[mBEEF] CdY2Ag (space group P4/mmm), +1.2% biaxial strain parallel to (001): electronic DOS in a window of about ±0.2 eV centered on the Fermi energy = 0.688 states/eV per atom, mean Fermi velocity ⟨vF⟩ = 4.167 10⁵ m/s, strain energy Es = 1.781 meV per atom, mean in-plane normal stress in the tension-positive convention = 1.138 GPa
[LDA] SnCSi (space group Imm2): electronic DOS in a window of about ±0.2 eV centered on the Fermi energy = 0.172 states/eV per atom
[r²SCAN] LaMn2AlGaB (space group P4mm): electronic DOS in a window of about ±0.2 eV centered on the Fermi energy = 0.454 states/eV per atom, spin polarisation in the vicinity of the Fermi level = 42.74 %, largest local magnetic moment (spin contribution) = 2.817 μB
[PBEsol] CaPt3Ga4 (space group P4/mmm), on the lattice of SrPt3Ga4: electronic DOS in a window of about ±0.2 eV centered on the Fermi energy = 0.432 states/eV per atom